Simulation summary

Within r2SCAN, the (001) surface of TaIr (Pmma) (14.4 Å film) is found to have a D(E) averaged from about 0.4 eV below to about 0.4 eV above E_F of 0.775 states/eV per atom. Yttrium replacing zirconium (YZr) (site 1 of 4) in Te6Zr5 (P-3m1, no. 164) (1/15 substitution) was studied in vdW-DF-cx, where its D(E) averaged from about 0.4 eV below to about 0.4 eV above E_F equals 0.656 states/eV per atom. Nb2PtSi2 (P4/mbm, no. 127) was studied in HSE06, where its D(E) averaged from about 0.4 eV below to about 0.4 eV above E_F equals 0.427 states/eV per atom. Carbon replacing boron (CB) (site 2 of 2) in B2Co5Ni (Pmn21, no. 31) (1/8 substitution) was studied in HSEsol, where its D(E) averaged from about 0.4 eV below to about 0.4 eV above E_F equals 0.230 states/eV per atom, its spin polarization P close to the Fermi level equals -14.28 %, its net spin magnetic moment per cell equals 33.62 μB and its highest spin moment of any atom equals 1.845 μB. Within HSE06, the neutral oxygen interstitial (O_i) in BaCu (R-3m, no. 166) (cell size N_atoms = 28) (remark: doubtful: the average over energy may be far from the value at the Fermi level itself, and can even change the other way) is found to have a D(E) averaged from about 0.4 eV below to about 0.4 eV above E_F of 0.584 states/eV per atom. Within LDA, neutral antisite zirconium on the hafnium sublattice (ZrHf) (13-fold site) in ordered Hf1.5Zr0.5Rh (P4/mmm, no. 123) (cell size N_atoms = 24) is found to have a D(E) averaged from about 0.4 eV below to about 0.4 eV above E_F of 0.860 states/eV per atom. IrScTi (Pnma, no. 62) was studied in r2SCAN, where its D(E) averaged from about 0.4 eV below to about 0.4 eV above E_F equals 0.893 states/eV per atom. Indium replacing zinc (InZn) (8-fold site) in BaMg6Zn4 (P-6m2, no. 187) (1/12 substitution) was studied in PBEsol, where its D(E) averaged from about 0.4 eV below to about 0.4 eV above E_F equals 0.394 states/eV per atom. CInZr6 (R-3, no. 148) was studied in r2SCAN, where its D(E) averaged from about 0.4 eV below to about 0.4 eV above E_F equals 0.881 states/eV per atom. Within PBEsol, IrLaZn (Imma, no. 74) is found to have a D(E) averaged from about 0.4 eV below to about 0.4 eV above E_F of 0.655 states/eV per atom. Within HSE06, In2RuY6 (P31m, no. 157) is found to have a D(E) averaged from about 0.4 eV below to about 0.4 eV above E_F of 0.902 states/eV per atom. Within BEEF-vdW, HfMn4Nb5Ru2 (I4mm, no. 107) (near pair) is found to have a D(E) averaged from about 0.4 eV below to about 0.4 eV above E_F of 0.614 states/eV per atom. A neutral scandium interstitial (Sc_i) in CSc5Se4 (I4/m, no. 87) (cell size N_atoms = 30) was studied in HSE12s, where its D(E) averaged from about 0.4 eV below to about 0.4 eV above E_F equals 0.385 states/eV per atom. Within HSE06, AlNbNiRu (I-4m2, no. 119) is found to have a D(E) averaged from about 0.4 eV below to about 0.4 eV above E_F of 0.241 states/eV per atom. Within HSE06, InIrRhZr (I-4m2, no. 119) is found to have a D(E) averaged from about 0.4 eV below to about 0.4 eV above E_F of 0.202 states/eV per atom. A neutral silicon monovacancy (VSi) (site 2 of 4) in C3Si2Ta (Cm, no. 8) (cell size N_atoms = 36) was studied in r2SCAN, where its D(E) averaged from about 0.4 eV below to about 0.4 eV above E_F equals 0.167 states/eV per atom. Neutral antisite iron on the iridium sublattice (FeIr) in Fe3IrSi4 (R3, no. 146) (cell size N_atoms = 32) was studied in TM, where its D(E) averaged from about 0.4 eV below to about 0.4 eV above E_F equals 0.630 states/eV per atom, its spin polarization P close to the Fermi level equals 22.31 %, its net spin magnetic moment per cell equals 3.042 μB and its highest spin moment of any atom equals 0.312 μB. Manganese replacing titanium (MnTi) (14-fold site) in CoGa2Ti6 (P-62m, no. 189) (doped with 5.56% manganese) was studied in PBEsol, where its D(E) averaged from about 0.4 eV below to about 0.4 eV above E_F equals 1.142 states/eV per atom, its spin polarization P close to the Fermi level equals 1.22 %, its net spin magnetic moment per cell equals 0.803 μB and its highest spin moment of any atom equals 2.223 μB. Within r2SCAN+D3(BJ), Nb2Sn2Te5SSe2 (Cm) is found to have a D(E) averaged from about 0.4 eV below to about 0.4 eV above E_F of 0.361 states/eV per atom. Within PBEsol, germanium replacing carbon (GeC) in CCo3CuLa (P6/mmm, no. 191) (1/6 substitution) is found to have a D(E) averaged from about 0.4 eV below to about 0.4 eV above E_F of 0.980 states/eV per atom. Within HSE06, RuTi3 (Cmcm, no. 63) is found to have a D(E) averaged from about 0.4 eV below to about 0.4 eV above E_F of 0.589 states/eV per atom. Cadmium replacing palladium (CdPd) in CsCl-type InPd (1/16 substitution) was studied in HSE06, where its D(E) averaged from about 0.4 eV below to about 0.4 eV above E_F equals 0.272 states/eV per atom. Ba8Ir4Al3Ga (R3m) was studied in PBEsol, where its D(E) averaged from about 0.4 eV below to about 0.4 eV above E_F equals 0.926 states/eV per atom, its Hill-averaged shear modulus G_H equals 3.64 GPa, its E_VRH equals 10.23 GPa, its elastic stiffness coefficient c11 equals 41.09 GPa, its elastic stiffness coefficient c12 equals 34.45 GPa and its elastic stiffness coefficient c13 equals 6.49 GPa. Within HSE06, tin replacing bismuth (SnBi) in BiPSc2 (P63/mmc, no. 194) (1/8 substitution) is found to have a D(E) averaged from about 0.4 eV below to about 0.4 eV above E_F of 0.360 states/eV per atom. Within rVV10, a neutral S vacancy (next to 3 Pb) in PbSnS2 (P3m1) (36-atom cell) is found to have a D(E) averaged from about 0.4 eV below to about 0.4 eV above E_F of 0.130 states/eV per atom. Al7Cu (Cm, no. 8) was studied in LDA, where its D(E) averaged from about 0.4 eV below to about 0.4 eV above E_F equals 0.342 states/eV per atom. AlMgNY2 (P4/mmm, no. 123) was studied in HSEsol, where its D(E) averaged from about 0.4 eV below to about 0.4 eV above E_F equals 0.135 states/eV per atom. Ge substituting for Pt (next to 3 Pt and 3 Te) in Pt2Te3 (C2/m) (1 in 12) was studied in PBEsol, where its D(E) averaged from about 0.4 eV below to about 0.4 eV above E_F equals 0.397 states/eV per atom. Within rVV10, a neutral hafnium interstitial (Hf_i) in ordered HfS1.2Se0.4Te0.4 (Cm, no. 8) (cell size N_atoms = 30) (remark: doubtful: it relaxed to a cell whose proportions differ from the given one's by over 8%) is found to have a D(E) averaged from about 0.4 eV below to about 0.4 eV above E_F of 0.346 states/eV per atom. Ta4Sn8Pt4PSe31 (P3m1) was studied in LDA, where its D(E) averaged from about 0.4 eV below to about 0.4 eV above E_F equals 0.287 states/eV per atom. The neutral hydrogen interstitial (H_i) in Cu11LaNi (P-1, no. 2) (cell size N_atoms = 26) was studied in r2SCAN, where its D(E) averaged from about 0.4 eV below to about 0.4 eV above E_F equals 0.351 states/eV per atom. Neutral antisite nickel on the germanium sublattice (NiGe) in GeNiPt (P4/nmm, no. 129) (cell size N_atoms = 24) was studied in PBEsol, where its D(E) averaged from about 0.4 eV below to about 0.4 eV above E_F equals 0.547 states/eV per atom, its spin polarization P close to the Fermi level equals -24.91 %, its net spin magnetic moment per cell equals 1.521 μB and its highest spin moment of any atom equals 0.713 μB.